Calculated properties

At the DFT (PBEsol) level, manganese tantalate [P42/mnm] (constrained to the MgTa2O6 lattice) shows a total magnetic moment per atom of 0.6 Bohr magnetons per atom.
At the DFT (PBEsol) level, Sc3GaN4 [P-43m] shows a shear modulus (VRH average) of 45.61 GPa, a modulus of elasticity (Hill average) of 124.5 GPa, an elastic tensor component C11 of 186.2 GPa, an elastic tensor component C12 of 136.8 GPa and an elastic tensor component C44 of 68.73 GPa.